First-principles data

- Cs$_2$Ag$_3$I$_7$ (space group Pm), gap: HSE06, wavelength: 589, thickness: 500: r²SCAN with spin-orbit coupling, by independent particles and with the shift to HSE06's gap polarization anisotropy of the absorption onset with spin-orbit coupling 2.09 eV, maximum theoretical photovoltaic efficiency of a 500 nm thick absorber layer including spin-orbit coupling 28.1 %, ion-clamped dielectric constant (independent-particle approximation, SOC included) 5.42